GGA-PBEsol gives polar orthorhombic (Pca21) HfO2 with Al on 6.25% of the cation sites and Nb on 6.25% of the cation sites ((001) film at 0% biaxial strain, one quasi-random Hf28Al2Nb2O64 cell, single domain, axis 1 the long one and 3 along the polarization as counted from fluorite) (remark: not checked against measurements) an elastic constant C44 of 85 GPa, an elastic constant C55 of 78 GPa and an elastic constant C66 of 118 GPa.
LDA gives polar orthorhombic (Pca21) ZrO2 with N on 1.56% of the anion sites and F on 1.56% of the anion sites (stress-free, Zr32O62NF cell, single domain, axis 1 the long one and 3 along the polarization as counted from fluorite) (remark: not checked against measurements) an elastic constant C44 of 85 GPa, an elastic constant C55 of 92 GPa and an elastic constant C66 of 128 GPa.
r²SCAN predicts that polar orthorhombic (Pca21) HfO2 with Sc on 6.25% of the cation sites and compensating vacancies on 1.56% of the O sites ((001) film at 0% biaxial strain, one quasi-random Hf30Sc2O63 cell, single domain, axis 1 the long one and 3 along the polarization as counted from fluorite) (remark: not checked against measurements) has an elastic constant C44 of 90 GPa, an elastic constant C55 of 86 GPa and an elastic constant C66 of 125 GPa.
GGA-PBEsol predicts that polar orthorhombic (Pca21) HfO2 with Sr on 6.25% of the cation sites and compensating vacancies on 3.12% of the O sites ((111) film at 0% biaxial strain, one quasi-random Hf30Sr2O62 cell, single domain, axis 1 the long one and 3 along the polarization as counted from fluorite) (remark: not checked against measurements) has an elastic constant C44 of 85 GPa, an elastic constant C55 of 76 GPa and an elastic constant C66 of 105 GPa.
r²SCAN+rVV10 predicts that ZrO₂:La (Pca2₁, 6.25% cation-site substitution, 1.56% of O sites vacant for charge balance) ((111) film at 0% biaxial strain, one quasi-random Zr30La2O63 cell, single domain, axis 1 the long one and 3 along the polarization as counted from fluorite) (remark: not checked against measurements) has an elastic constant C44 of 82 GPa, an elastic constant C55 of 76 GPa and an elastic constant C66 of 107 GPa.
GGA-PBEsol predicts that Pca2₁ ZrO₂ with 3.12% Ce on the cation sites (stress-free, one quasi-random Zr31CeO64 cell, single domain, axis 1 the long one and 3 along the polarization as counted from fluorite) (remark: not checked against measurements) has an elastic constant C44 of 81 GPa, an elastic constant C55 of 82 GPa and an elastic constant C66 of 117 GPa.
HSE06 gives La/P co-substituted Pca2₁ Hf₀.₅Zr₀.₅O₂ (La on 6.25% of cation sites, P on 6.25% of cation sites) (stress-free, one quasi-random Hf14Zr14La2P2O64 cell, single domain, axis 1 the long one and 3 along the polarization as counted from fluorite) (remark: not checked against measurements; the polar phase is strongly distorted; a more distorted form of the stress-free polar phase is lower) an elastic constant C44 of 68 GPa, an elastic constant C55 of 26 GPa and an elastic constant C66 of 30 GPa.
LDA gives ZrO₂ in the polar orthorhombic Pca2_1 structure with Gd replacing 6.25% and Ge replacing 3.12% of the cations, charge-balanced by vacancies on 1.56% of the O sites (stress-free, one quasi-random Zr29Gd2GeO63 cell, single domain, axis 1 the long one and 3 along the polarization as counted from fluorite) (remark: not checked against measurements) an elastic constant C44 of 66 GPa, an elastic constant C55 of 62 GPa and an elastic constant C66 of 106 GPa.
r²SCAN+rVV10 gives ZrO₂:Sc (Pca2₁, 6.25% cation-site substitution, 1.56% of O sites vacant for charge balance) ((111) film at +3% biaxial strain, one quasi-random Zr30Sc2O63 cell, single domain, axis 1 the long one and 3 along the polarization as counted from fluorite) (remark: not checked against measurements; the polar phase is strongly distorted) an elastic constant C44 of 62 GPa, an elastic constant C55 of 19 GPa and an elastic constant C66 of 61 GPa.
r²SCAN+rVV10 predicts that Pca2₁ Hf₀.₅Zr₀.₅O₂ with 6.25% Si on the cation sites ((001) film at -3% biaxial strain, one quasi-random Hf15Zr15Si2O64 cell, single domain, axis 1 the long one and 3 along the polarization as counted from fluorite) (remark: not checked against measurements) has an elastic constant C44 of 93 GPa, an elastic constant C55 of 102 GPa and an elastic constant C66 of 140 GPa.
GGA-PBEsol gives polar orthorhombic (Pca21) HfO2 with Gd on 6.25% of the cation sites and Ta on 6.25% of the cation sites (stress-free, one quasi-random Hf28Gd2Ta2O64 cell, single domain, axis 1 the long one and 3 along the polarization as counted from fluorite) (remark: not checked against measurements) an elastic constant C44 of 88 GPa, an elastic constant C55 of 88 GPa and an elastic constant C66 of 128 GPa.